{"compound": "monoclinic MgCdSSe", "space_group": "Pm", "method": "PBEsol", "enthalpy of formation [eV atom⁻¹]": -0.96}
{"compound": "monoclinic CuSO₄", "space_group": "P2₁/m", "system": "ultrathin sheet, 2 layers thick", "method": "PBEsol+D3", "remark": "not the ground state", "net magnetic moment μ [μ_B/atom]": 0.00}
{"compound": "tetragonal Mo-Rh compound MoRh₄", "space_group": "I4/m", "method": "SevenNet-l3i5 (machine-learned potential)", "enthalpy of formation [eV atom⁻¹]": -0.15}
{"compound": "rhombohedral hafnium tantalum molybdenum carbide (HfTa₂MoC₃)", "space_group": "R3m", "system": "lead on the tantalum site (Pb_Ta) (site 1 of 2), 1 out of 8", "method": "PBEsol", "mean density of states in a window of roughly ±0.4 eV centred on EF [states/eV per atom]": 0.271}
{"compound": "Ca-Y compound CaY₃", "system": "film with its surfaces parallel to the (0001) planes, approximately 11 Å in thickness, {0001}-oriented in the parent hexagonal frame, magnesium in place of the outermost calcium", "method": "PBEsol", "computed VBM–CBM gap [eV]": 0.00}
{"compound": "hexagonal Ta₂BP", "space_group": "P6₃/mmc", "method": "HSE06", "mean density of states in a window of roughly ±0.2 eV centred on EF [states/eV per atom]": 0.172}
{"compound": "HfAg3S4", "space_group": "P-43m", "system": "neutral S vacancy, 32-atom cell", "method": "r²SCAN+SOC", "mean density of states in a window of roughly ±0.4 eV centred on EF [states/eV per atom]": 0.504}
{"compound": "orthorhombic palladium telluride (Pd₄Te)", "space_group": "Fdd2", "system": "(010) surface, 9.9 Å thick", "method": "TM", "computed VBM–CBM gap [eV]": 0.00}
{"compound": "triclinic TaNb₂Mo₃Co₁₅Pt₃", "space_group": "P1", "method": "r2SCAN", "remark": "doubtful", "average volume per atom [Å³/atom]": 12.4}
{"compound": "tetragonal Na₃SbS₄(100) slab", "space_group": "P4̄2₁c", "system": "10.6 Å thick", "method": "LDA", "IP [eV]": 6.15}
{"compound": "rhombohedral CdAl₄Sb₄S", "space_group": "R3m", "method": "mBEEF", "remark": "doubtful: it includes the strain energy of another functional's geometry", "enthalpy of formation [eV atom⁻¹]": -0.40}
{"compound": "cubic barium magnesium oxide (Ba₃MgO)", "space_group": "Pm3̄m", "system": "neutral magnesium vacancy defect (v_Mg), relative to the pure elements, supercell of 40 atoms", "method": "HSE06", "remark": "doubtful: it includes the strain energy of another functional's geometry", "formation enthalpy [eV]": 0.66}